First-principles data

* Hg5S4Se in R3m: DFT-LDA theoretical band gap E_g 0.00 eV
* InGaScAlO6 in Cm, +2.4% biaxial strain in the (001) plane, other dimensions held: DFT (PBE) electron effective mass 0.33 mₑ
* TiSSe, 2D form, on the lattice of ReSSe: DFT (PBEsol) mean nearest-neighbour (NN) spacing 2.405 angstrom, z_max − z_min of the atomic positions 3.347 angstrom, Ti-site bond length averaged over the 6 nearest neighbours 2.440 angstrom
* VSi5C6 in P-4m2, +2.25% uniaxial strain along [001], other dimensions held: AM05 density of states within about 0.4 eV of the Fermi energy 0.218 states/eV per atom
* ThRu2Ge2 in I4/mmm, +1.6% uniaxial strain along [110], other dimensions held: PET-OMat-S (machine-learned potential) lowest optical phonon frequency at Γ (imaginary shown as negative) 75.62 cm-1
* Nb3MoO8 in Cmmm, -2% biaxial strain in the (100) plane: r2SCAN meta-GGA lattice constant a 6.750 angstrom, cell parameter along the b axis 6.981 angstrom, unit-cell edge length c 5.793 angstrom, density 6.115 g/cm3, mean nearest-neighbour (NN) spacing 1.987 angstrom, d_min(Nb–first shell) 1.958 angstrom
* Tl2V4O9 in C2/m: PBE+U largest atomic spin magnetic moment 1.100 μ_B
* TiMoSe4, 2D form, on the lattice of WMoSe4: DFT-LDA density of states within about 0.2 eV of the Fermi energy 0.585 states/eV per atom